DFT results

PBEsol on HSE06 geometries gives the Mn_Hf defect in HZO [Pc] (polar orthorhombic phase, Hf and Zr in alternate (001) planes, charge 0, spin 3/2, about C1 symmetry, nucleus: Zr with 7 O at 2.03 to 2.31 Å, 3.38 Å from the atom with the most spin) (remark: hardly checked against measurements for such a metal; the isotropic part is numerically unsure by about 3 MHz; the isotropic part lacks core polarization) an isotropic ⁹¹Zr HFCC of -3.71 MHz.

DD-PBE0 on HSE06 geometries gives Cl_O–Si_Zr in baddeleyite (zirconium dioxide) (charge 0, spin 1/2, on the O site with 3 Zr at a mean 2.09 Å, about C1 symmetry, nucleus: Zr with 6 O at 2.11 to 2.30 Å and 1 Cl at 2.54 Å, with the most spin) (remark: hardly checked against measurements for such a metal; this charge is never the stable one; much of the isotropic part may be the PAW potential's error; the isotropic part is numerically unsure by about 3 MHz; the orbital term is left out, and may be large; the isotropic part lacks core polarization) an isotropic ⁹¹Zr HFCC of 58.4 MHz.

r2SCAN on HSE06 geometries gives B on Al's site next to Zr on Al's site in wurtzite AlN [P63mc] (charge 0, spin 1/2, about C1 symmetry, nucleus: Zr with 5 N at 2.08 to 2.77 Å, part of the defect and with the most spin) (remark: hardly checked against measurements for such a metal; much of the isotropic part may be the PAW potential's error; the isotropic part is numerically unsure by about 3 MHz; the orbital term is left out, and may be large; the isotropic part lacks core polarization; in a test radical the isotropic part was over 25% off the all-electron value) an isotropic ⁹¹Zr HFCC of 25.4 MHz.

DD-PBE0 on HSE06 geometries predicts that Zr_La–Va_O in hexagonal lanthana [P-3m1] (charge 0, spin 1/2, on the O site with 4 La at a mean 2.39 Å, about Cs symmetry, nucleus: Zr with 4 O at 2.06 to 2.24 Å, part of the defect and with the most spin) (remark: hardly checked against measurements for such a metal; this charge is never the stable one; the isotropic part is numerically unsure by about 3 MHz; the isotropic part lacks core polarization) has an isotropic ⁹¹Zr HFCC of 64.4 MHz.